Computed values

Formula  Case  Functional  Remark  Result
ferroelectric Pca2_1 HfO₂(111) film sandwiched between Ru(0001) electrodes under short-circuit conditions  6 cation planes thick, hcp Ru strained to fit the film, abrupt single-domain model, polarization counted from cubic fluorite, with 1/2 N added for each outermost cation at its top interface, polarized toward the top interface, at the interface that the polarization points away from  r²SCAN+rVV10  not checked against measurements  areal number density of film O to electrode Ru contacts 11.1 per nm²; d_min(O_film–Ru_electrode) 1.98 Å; ⟨d⟩ of O(film)–Ru(electrode) contacts 2.20 Å; areal number density of film Hf to electrode Ru contacts 33.4 per nm²; d_min(Hf_film–Ru_electrode) 2.98 Å; ⟨d⟩ of Hf(film)–Ru(electrode) contacts 3.44 Å
a shorted capacitor of tetragonal (P4mm) KNbO3 (001) between Ru-ended RuAl(001) electrodes  16 cation planes thick, ending in NbO2 below and KO above, CsCl-type RuAl strained to fit the film, abrupt single-domain model, polarized toward the top interface, at the interface that the polarization points away from  r²SCAN+rVV10  not checked against measurements; the electrode is strained by up to 5.8%  areal number density of film O to electrode Ru contacts 12.7 per nm²; d_min(O_film–Ru_electrode) 2.09 Å; ⟨d⟩ of O(film)–Ru(electrode) contacts 2.09 Å; areal number density of film Nb to electrode Ru contacts 25.4 per nm²; d_min(Nb_film–Ru_electrode) 2.89 Å; ⟨d⟩ of Nb(film)–Ru(electrode) contacts 2.89 Å